First-principles data

rev-vdW-DF2 run on GaCl₃ on clean Mo(110), coverage 0.89 per nm², reacted: split into Ga (on Mo) and 3 × Cl (on Mo), 3 Ga-Cl bonds opened finished: d_min(Ga_ads-Mo_surf) = 2.54 Å